Computed values

Calculations on near-interface oxygen vacancy in a-SiO2/a-InGaZnO4, structural model 2 (3.4 Å into the amorphous InGaZnO4 from interface 2, at a site bonded to 1 Ga + 1 In + 1 Zn) with r2SCAN (remark: one site in one model; a metastable level in HSE06; the glass itself may hold the carrier; includes a wider rearrangement of the stack; a lower structure may be missing; the same calculation in HSE06 missed its lab check) yield a +2/+1 CTL referenced to the VBM of amorphous InGaZnO4 of 1.49 eV.
Calculations on near-interface N_O plus F in an a-Al2O3/a-InGaZnO4 stack (0.2 Å into the amorphous InGaZnO4 from interface 1) with HISS (remark: one site in one model; a metastable level in HSE06; the glass itself may hold the carrier; includes a wider rearrangement of the stack; the same calculation in HSE06 missed its lab check) yield a +2/+1 CTL referenced to the VBM of amorphous InGaZnO4 of 2.85 eV.